DFT results

We ran LDA on r2SCAN+rVV10 geometries on a free-standing (100) film of 6 cation layers cut from monoclinic (P21/c) ZrO2 (with 4 H2O taken up on each face per 28 Å² cell) (remark: not checked against measurements) and found that its excess energy over the bulk monoclinic (P21/c) polymorph and free H$_2$O molecules at 0 K is -475.0 meV per cation. We ran HSE06 + transition-state theory with r2SCAN prefactors on an interstitial H2 molecule in amorphous Ga-Zn oxide (Ga:Zn = 5:1) (mean over sites beside voids) (remark: a learned potential made the glass; not checked against measurements) and found that its log10 of the hop frequency (s⁻¹) of H$_2$ over its lowest migration barrier at 100 °C, q = 0 is -0.3, its log10 of the hop frequency (s⁻¹) of H$_2$ over its lowest migration barrier at 250 °C, q = 0 is 3.3 and its log10 of the hop frequency (s⁻¹) of H$_2$ over its lowest migration barrier at 400 °C, q = 0 is 5.3. We ran CCSD(T)//PBE0-D3(BJ) on the gas-phase reaction CuCl(OH2) → CuCl + H2O and found that its reaction enthalpy for bond cleavage at 298 K is 126.5 kJ/mol. We ran r2SCAN meta-GGA on a freestanding 1.95-nm-thick (001)-oriented thin film of MoSi$_2$ (I4/mmm, tetragonal) (slab of 15 atomic layers cleaved to leave Si 1.29 Å above the underlying Mo plane on each face) (remark: this method missed its lab check on elements' work functions) and found that its work function Φ is 4.60 eV.